ordered Mg0.75Zn0.25S (Pm-3m, no. 221) was studied in r2SCAN meta-GGA, where its lowest optical phonon at the zone centre (negative if imaginary) equals -120.4 cm⁻¹.